## C (carbon) (#227), H interstitial defect adjacent to substitutional Be, charge 0, spin 1/2, about Cs symmetry, nucleus: H with 1 C at 1.10 Å and 1 Be at 1.25 Å, part of the defect, 1.65 Å from the atom with the most spin
PBEsol on HSE06 geometries results
remark: probably depends on the cell's size
¹H Fermi contact coupling: -7.27 MHz
¹H dipolar hyperfine coupling T (A∥ = a_iso + 2T): 9.95 MHz
integrated spin magnetization in the atom's Voronoi volume: 0.023 electrons

## hexagonal lanthanum(III) oxide (#164), H interstitial defect adjacent to substitutional Zr on the La site, charge +1, spin 1/2, about C1 symmetry, nucleus: H with 1 O at 1.02 Å, 1 Zr at 2.42 Å and 3 La at 2.69 to 2.91 Å, part of the defect and with the most spin
r2SCAN on HSE06 geometries results
remark: this charge is never the stable one
¹H Fermi contact coupling: 22.0 MHz
¹H dipolar hyperfine coupling T (A∥ = a_iso + 2T): 28.6 MHz
integrated spin magnetization in the atom's Voronoi volume: 0.330 electrons

## c-boron nitride, H interstitial defect adjacent to a B vacancy, charge -1, spin 1/2, about Cs symmetry, nucleus: H with 1 N at 1.04 Å, part of the defect, 2.09 Å from the atom with the most spin
HSE06 results
¹H Fermi contact coupling: 1.64 MHz
¹H dipolar hyperfine coupling T (A∥ = a_iso + 2T): 6.55 MHz
integrated spin magnetization in the atom's Voronoi volume: 0.014 electrons

## C-type yttrium(III) oxide, H interstitial defect adjacent to a H interstitial defect, charge +1, spin 1/2, about C1 symmetry, nucleus: H with 1 O at 0.99 Å and 3 Y at 2.33 to 2.68 Å, part of the defect, 4.67 Å from the atom with the most spin
DD-PBE0 on HSE06 geometries results
remark: this charge is never the stable one
¹H Fermi contact coupling: -0.06 MHz
¹H dipolar hyperfine coupling T (A∥ = a_iso + 2T): 0.71 MHz
integrated spin magnetization in the atom's Voronoi volume: 0.000 electrons

## polar orthorhombic hafnium dioxide (#29), H interstitial defect adjacent to substitutional N on the O site, charge +1, spin 1/2, on the O site with 3 Hf at a mean 2.10 Å, about C1 symmetry, nucleus: H with 1 N at 1.02 Å and 1 Hf at 2.56 Å, part of the defect, 1.02 Å from the atom with the most spin
PBEsol on HSE06 geometries results
remark: this charge is never the stable one; the electron may be partly the host's own
¹H Fermi contact coupling: -21.8 MHz
¹H dipolar hyperfine coupling T (A∥ = a_iso + 2T): 19.2 MHz
integrated spin magnetization in the atom's Voronoi volume: 0.028 electrons